First-principles data

Formula & Symmetry & System & Functional & Result \\
\hline
ZrNbGaC (zirconium niobium gallium carbide) & P$\bar{6}$m2 & - & PBEsol, harmonic & PBEsol frequency of the lowest zone-center optical mode (imaginary given as negative) 76 1/cm; highest Γ-point phonon frequency without LO-TO splitting (PBEsol) 615 1/cm; min ω$_{ph}$(q) over cell-doubling q (PBEsol, < 0 if imaginary) 43 1/cm; most negative phonon frequency (PBEsol, 0 if no imaginary modes) 0 1/cm; ω$_{max}$ (PBEsol phonons) 636 1/cm; average phonon frequency (PBEsol) 287 1/cm \\
ScRhTe (scandium rhodium telluride) & F$\bar{4}$3m & element: Te & PBEsol, harmonic & PBEsol frequency of the lowest zone-center optical mode (imaginary given as negative) 176 1/cm; highest Γ-point phonon frequency without LO-TO splitting (PBEsol) 228 1/cm; min ω$_{ph}$(q) over cell-doubling q (PBEsol, < 0 if imaginary) 90 1/cm; most negative phonon frequency (PBEsol, 0 if no imaginary modes) 0 1/cm; ω$_{max}$ (PBEsol phonons) 261 1/cm; average phonon frequency (PBEsol) 169 1/cm \\
Sr2TiNbO5S & P4mm & - & PBEsol, harmonic & PBEsol frequency of the lowest zone-center optical mode (imaginary given as negative) 78 1/cm; highest Γ-point phonon frequency without LO-TO splitting (PBEsol) 635 1/cm; min ω$_{ph}$(q) over cell-doubling q (PBEsol, < 0 if imaginary) 42 1/cm; most negative phonon frequency (PBEsol, 0 if no imaginary modes) 0 1/cm; ω$_{max}$ (PBEsol phonons) 793 1/cm; average phonon frequency (PBEsol) 295 1/cm \\
NaSmMnO4 & I4mm & - & PBEsol, harmonic & PBEsol frequency of the lowest zone-center optical mode (imaginary given as negative) 118 1/cm; highest Γ-point phonon frequency without LO-TO splitting (PBEsol) 662 1/cm; min ω$_{ph}$(q) over cell-doubling q (PBEsol, < 0 if imaginary) -33 1/cm; most negative phonon frequency (PBEsol, 0 if no imaginary modes) -33 1/cm; ω$_{max}$ (PBEsol phonons) 820 1/cm \\